Calculated properties

We ran GGA-PBE on In₄GaAlP₆ in Pm, No. 6 (+3% uniaxial deformation along [100], cell otherwise fixed) and found that its average nearest-neighbor distance ⟨dNN⟩ is 2.488 Å, its shortest P nearest-neighbour distance is 2.410 Å and its maximum first-shell P–neighbour separation r_max is 2.635 Å.